First-principles data

DFT-r2SCAN gives Mg3 O2 Zr9 in P321 a volume of 20.4 Å³/atom.

r2SCAN+rVV10 gives Cu3 Mg2 O6 Sb1 in C2/m a density of 5.40 g/cm³, an energy above competing phases of -11 meV/atom and a cohesive energy of 4.73 eV/atom.

DFT-HSE06 predicts that F6 Sn1 Ti1 in Fm3̄m has a theoretical band gap of 3.92 eV.

DFT-r2SCAN predicts that Al3 Ni1 Pd1 in P3m1 has an energy of formation of -0.70 eV/atom.